[DFT-HSE06] VO₂(B) (space group C2/m, no. 12): largest principal hole effective mass = 21 m₀, effective hole mass for density of states calculations = 3.6 m₀, effective density of states at the valence band edge at 300 K = 1.7e+20 cm⁻³
[DFT-r2SCAN] RuNiScP₂ (space group I4̄m2, no. 119): Ni quadrupolar coupling constant CQ (absolute value) = 0.527 MHz, highest pure quadrupole resonance frequency of nickel = 0.264 MHz, Vzz(Ru) = -0.44 ×10²¹ V/m², EFG asymmetry (Ru) = 0.00, Ru quadrupolar coupling constant CQ (absolute value) = 4.92 MHz, highest pure quadrupole resonance frequency of ruthenium = 1.48 MHz